Calculated properties

[DFT-r2SCAN] trigonal CdZn5SSe5 in P3m1, no. 156, Ga_{Zn} defect (site 1 of 5), 1 in 15 (remark: doubtful: the moment doesn't fit the electron count, so bands are partly filled on this k-mesh): computed widest gap near the Fermi level = 1.245 eV, computed gap between filled and empty levels = 0.000 eV
[PET-MAD-S 1.6 (machine-learned potential)] ScIrSn in P-62m, (10-10) surface, 19.5 Å film: surface energy = 1.70 J/m2
[DFT-HSE06] (0 0 1) orthorhombic Na3Ca2TaO6 surface in Fddd, no. 70, 9.8 Å film: computed band gap = 3.79 eV
[DFT (LDA)] SiSbSe3, neutral Se_{Si} defect in a sheet, 30-atom cell (remark: doubtful): electron affinity = 4.50 eV
[DFT-HSE06] triclinic BaBS3 in P1, no. 1, neutral V_{B} defect (site 2 of 2), 30-atom cell, from the pure elements: formation energy = 2.85 eV
[DFT (LDA)] trigonal Ca3ZnAl3Sn2 in P31m, no. 157, neutral V_{Al} defect, 27-atom cell, from the pure elements (remark: doubtful: it includes the strain energy of another functional's geometry): formation energy = 1.06 eV
[PET-MAD-S 1.6+D3(BJ) (machine-learned potential)] triclinic ZrSe2Br2 in P-1, no. 2: lowest optical phonon at the zone centre (negative if imaginary) = 55.21 cm⁻¹
[AM05] tetragonal Zn6S2Se3Te in P-4m2, no. 115, neutral V_{Se} defect (site 2 of 2), 24-atom cell, from the pure elements (remark: doubtful: it includes the strain energy of another functional's geometry): formation energy = 3.56 eV
[HISS] InAl3N4 in P21: computed widest gap near the Fermi level = 4.650 eV, computed gap between filled and empty levels = 4.650 eV
[DFT-HSE06] Hf4AuC2P in P-6m2, (11-20) surface, 8.3 Å film: density of states within about 0.2 eV of the Fermi level = 0.196 states/eV per atom
[DFT-HSE06] (1 0 0) orthorhombic GaAl4PAs4 surface in Imm2, no. 44, 6.0 Å film: electron affinity = 4.86 eV
[DFT-r2SCAN] BaLaTe2 in R-3m, (10-10) surface, 5.4 Å film: surface energy = 0.67 J/m2
[DFT-PBEsol] cubic NbMo in Pm-3m, no. 221: density of states within about 0.2 eV of the Fermi level = 0.565 states/eV per atom, mean Fermi velocity = 8.646 10⁵ m/s, shear modulus (Hill average) = 89.07 GPa, Young's modulus (Hill average) = 236.9 GPa, elastic constant C11 = 408.2 GPa, elastic constant C12 = 144.0 GPa
[PET-OMat-S (machine-learned potential)] trigonal Pb2SnSTe2 in P3m1, no. 156: formation energy = -0.40 eV/atom
[r²SCAN+SOC] tetragonal BaPtPdIn2 in P4/nmm, no. 129 (remark: doubtful: it includes the strain energy of another functional's geometry): formation energy = -0.74 eV/atom
[DFT-HSE06] monoclinic Rb2SrSn2Se4 in C2/m, no. 12: computed band gap = 1.18 eV
[DFT-HSE06] (0 1 0) monoclinic Ca2Mg3Au2Ga surface in Cm, no. 8, 6.5 Å film: computed band gap = 0.00 eV
[DFT (LDA)] orthorhombic TiIrO4 in Pmn2_1, no. 31: density of states within about 0.4 eV of the Fermi level = 0.318 states/eV per atom
[DFT-r2SCAN] rhombohedral FrIBrCl in R3m, no. 160, neutral F_{i} defect, 32-atom cell, from the pure elements: formation energy = -0.78 eV
[MACE-MPA-0 (machine-learned potential)] HgPbGe4Se4Te2 in Cm (remark: doubtful: the cell and its end members may not have kept one structure): energy of mixing from PbGe2Se2Te and HgGe2Se2Te in the P3m1 structure = 2.329 meV/atom
[DFT-PBEsol] Rh3Cu4 in I4/mmm, (110) surface, 7.5 Å film: surface energy = 2.32 J/m2
[DFT (LDA)] trigonal La3Y2LuO9 in P3m1, no. 156, N_{O} defect (next to 2 La, 1 Lu and 1 Y), 11.1% N: net spin moment of the cell = 1 μB
[DFT-PBEsol] monoclinic TaNb5As2P4 in Cm, no. 8: density of states within about 0.4 eV of the Fermi level = 0.245 states/eV per atom
[r²SCAN+SOC] hexagonal TiNbAlN in P-6m2, no. 187, neutral V_{N} defect, 32-atom cell, from the pure elements (remark: doubtful: it includes the strain energy of another functional's geometry): formation energy = 3.59 eV